Computed values

Crystal & Case & Functional & Remark & C 1s binding energy (referenced to the vacuum level of the adsorbate-free surface, calibrated to one measured line) [eV] \\
\hline
dried amorphous SiO2, with strained, exposed Si and 1.4 free OH per nm² & C atom (in C2H6In; bonded to 3 H and In; one of 2 alike) of reacted InMe3 (split into C2H6In (on O) and CH3 (on Si)), coverage 0.69 per nm² & PBEsol ΔSCF on r²SCAN+rVV10 geometries & its lab check passed, but had no case like this; one small patch, and a learned potential made the glass; the surface is metastable, as it has a lower form; other products may be lower & 289.77 \\